First-principles data

L12 FePt3 (Pm-3m), +1.6% biaxial strain in the (001) plane, other dimensions held; r2SCAN+rVV10 (remark: not the ground state); calculated energy gap: 0.0 eV
Na3Ag2AuF6 (C2/m); TASK; CBM effective mass: 1.49 m_e
MgSc2Ir (Fm-3m); r2SCAN+SOC; formation energy per atom: -0.6 eV/atom
RuIn₃ (P4₂/mnm, tetragonal); HSE06; formation energy per atom: -0.3 eV/atom
AlB₂N₃ (P6₃mc, hexagonal), at 12 GPa; r²SCAN; softest optical mode frequency at q = 0 (negative if unstable): 123.8 cm⁻¹; lattice thermal conductivity (κxx + κyy + κzz)/3 at 300 K: 136.7 W/m-K; lattice thermal conductivity perpendicular to the c axis at 300 K: 162.4 W/m-K; c-axis lattice thermal conductivity at 300 K: 85.34 W/m-K; average lattice thermal conductivity of the isotopically pure crystal at 300 K: 147.0 W/m-K
TiRh₂ (Cmmm, orthorhombic); PET-OMAD-S (machine-learned potential) (remark: without LO-TO splitting); highest Γ-point phonon frequency: 280 cm⁻¹
B₄P₂AsSb (P4̄m2, tetragonal); LDA; hole eff. mass (directional harmonic avg.): 0.255 m_e
B4 MgSe, +1.5% uniaxial strain along [1-100]; PET-OMat-S+D3(BJ) (machine-learned potential); softest optical mode frequency at q = 0 (negative if unstable): 52.69 cm⁻¹